| crystal | space group | system | functional | result |
|---|---|---|---|---|
| CuMn2InS4 | I-42m | on the lattice of CuMn2InSe4 | r2SCANh | calculated direct band gap 1.796 eV; highest spin moment of any atom 4.557 μB |
| C₂₀H₁₂N₄S₄ | C2/c | - | HSE06+D3(BJ) | calculated direct band gap 1.839 eV |
| C₄H₆N₆S₃ | C2/c | - | HSE06+D3(BJ) | calculated direct band gap 2.762 eV; direction-averaged hole mass mh (harmonic mean) 1.979 mₑ |
| Sn₂ZrPbO₆ | P4mm | P = 2.5 GPa | SCAN | calculated direct band gap 2.671 eV |